- NiS6F2 [C2/m]: TASK (remark: not the ground state) hole eff. mass (directional harmonic avg.) 2.180 m0, largest single-site spin moment (m_max) 1.671 μ_B
- ordered GaP0.6As0.4 [Cm]: GGA-PBEsol hole eff. mass (directional harmonic avg.) 0.172 m0, Voigt–Reuss–Hill shear modulus 48.99 GPa, aggregate Young's modulus Y (VRH) 121.6 GPa, Hill-averaged Poisson ratio 0.241, empirical Vickers hardness estimate 7.397 GPa
- Sn2PtS6 [C2/m], 2D sheet, 1 layer: LDA hole eff. mass (directional harmonic avg.) 0.496 m0
- ZnGa2Se3Te [C2]: TASK hole eff. mass (directional harmonic avg.) 0.386 m0
- Ta2S5 [C2/c]: GGA-PBEsol hole eff. mass (directional harmonic avg.) 0.233 m0
- Pb4SnSe2Te3 [Cm]: r²SCAN hole eff. mass (directional harmonic avg.) 0.182 m0
- Sn2ZnO3 [Pmn21], sheet, 1 layer: r²SCAN (remark: doubtful) hole eff. mass (directional harmonic avg.) 2.153 m0
- Cs2PtIClBr2 [Pm]: r2SCAN+D3(BJ) (remark: doubtful) hole eff. mass (directional harmonic avg.) 2.842 m0
- Sn2PtSe6 [P-31m]: optB88-vdW hole eff. mass (directional harmonic avg.) 0.198 m0, Voigt–Reuss–Hill shear modulus 17.88 GPa, aggregate Young's modulus Y (VRH) 45.34 GPa, single-crystal elastic constant C11 110.2 GPa, single-crystal elastic constant C12 26.64 GPa
- Rb3Na2AuSb2 [R-3m]: GGA-PBEsol hole eff. mass (directional harmonic avg.) 0.498 m0, Voigt–Reuss–Hill shear modulus 10.84 GPa, aggregate Young's modulus Y (VRH) 27.37 GPa, single-crystal elastic constant C11 36.96 GPa, single-crystal elastic constant C12 12.32 GPa
- yttrium niobate [P2/c]: BEEF-vdW hole eff. mass (directional harmonic avg.) 1.828 m0
- Pb4O2SBr2 [C2/m]: GGA-PBEsol hole eff. mass (directional harmonic avg.) 1.251 m0, Voigt–Reuss–Hill shear modulus 14.91 GPa, aggregate Young's modulus Y (VRH) 38.52 GPa, Hill-averaged Poisson ratio 0.292, speed of sound (longitudinal, polycrystalline) 2.553 km s⁻¹
- Cs3Ag2I [C2/c]: GGA-PBEsol hole eff. mass (directional harmonic avg.) 0.811 m0
- Ca4S3OCl4 [C2]: rev-vdW-DF2 (remark: doubtful) hole eff. mass (directional harmonic avg.) 1.879 m0
- BaInGaO4 [Imma]: r²SCAN (remark: doubtful) hole eff. mass (directional harmonic avg.) 2.590 m0
- LiZnCl3 [Cmc21]: rVV10 hole eff. mass (directional harmonic avg.) 1.256 m0